Computed values

crystal  case  functional  remark  σ_n(T = 300 K) for direct multiphonon capture of an electron at a defect of charge -2 [cm²]
4H-SiC  Ge_Si-V_Si associate, on the quasi-cubic site of Si and the quasi-cubic site of Si, net spin 2 μB at charge -2 and 1 μB at charge -3  DD-r2SCAN + one-dimensional multiphonon theory with HSE06 coupling  the spin is unsure; the pair isn't bound at some charges; the carrier changes its orbital on the way; from an extrapolated curve; such values missed their lab check badly, and real capture can be far faster  4.9e-21